Calculated properties

Within r2SCAN+SOC, Ba3PtO4 in I4/mmm (+1% biaxial strain in the (001) plane, other dimensions held) is found to have an E_strained − E_unstrained of 3.599 meV per atom and a mean in-plane normal stress in the tension-positive convention of 3.084 GPa. Within DFT-r2SCAN, ZrOsSn in P-62m is found to have a density ρ of 11.45 g/cm3, a mean NN distance of 2.756 Å, a unit cell dimension a of 6.808 Å, a c-axis lattice parameter of 4.336 Å and an average distance from the Sn site to its 9 nearest neighbors of 2.850 Å. orthorhombic ordered In0.75Al0.25As in Pmm2 was studied in AM05, where its mean atomic volume equals 26.9 A^3/atom. Within r2SCAN+rVV10, orthorhombic Al2Ga2Sb3P in Cmm2 is found to have a hole effective mass (harmonic mean over directions) of 0.166 m_0 and a Ga4Sb3P–Al4Sb3P mixing energy (P-43m endmembers as reference) of 3.918 meV per atom. orthorhombic NbCuNi6 in Cmmm (biaxially strained by -1% in the (001) plane) was studied in MN15-L, where its density of states within about 0.2 eV of the Fermi energy equals 0.945 states/eV per atom. Within DFT-HSE06, hexagonal Rh3Al5 in P-6m2 (remark: without LO-TO splitting) is found to have an ω_max(Γ) of 368 1/cm. Within EAM (force field), orthorhombic CoPt2Cu in Pmmm is found to have a mean atomic volume of 12.8 A^3/atom. Within DFT-HSE06, rhombohedral Zr2Ir3In2 in R-3m is found to have a mean atomic volume of 18.9 A^3/atom. trigonal MgIr2ZnGa2 in P-3m1 was studied in DFT-PBEsol, where its mean atomic volume equals 14.3 A^3/atom. Within DFT-PBEsol, tetragonal Mg2Pd in I4/mmm is found to have a wavenumber of the lowest-lying optical phonon at the Brillouin zone centre (negative if imaginary) of 170.7 1/cm, a ρ_ab (phonon-limited, 300 K) of 5.099 μΩ cm, a phonon-limited electrical resistivity ρ_c at 300 K of 5.896 μΩ cm, an electron-phonon interaction constant lambda of 0.228 and an electron mean free path λ (300 K) of 20.05 nm. Within DFT-r2SCAN, rhombohedral Ca2ScNbO6 in R-3 (at the lattice parameters of Sr2ScNbO6) (remark: without LO-TO splitting) is found to have an ω_max(Γ) of 759 1/cm. orthorhombic ZnMg3SeTe3 in Pmm2 was studied in DFT-HSE06, where its calculated bandgap equals 2.49 eV. tetragonal Ga4NPSbAs in I-4 was studied in DFT-r2SCAN, where its formation energy per atom equals -0.31 eV atom⁻¹. trigonal CsRb2Br3 in P-3m1 was studied in DFT-r2SCAN, where its hole effective mass (harmonic mean over directions) equals 1.575 m_0. Within DFT-HSE06, MnGa4 in Im-3m is found to have a mean atomic volume of 18.1 A^3/atom. Within PET-OMat-S (machine-learned potential), cubic Mn2NiSn in F-43m (remark: not the ground state) is found to have a mean atomic volume of 14.0 A^3/atom.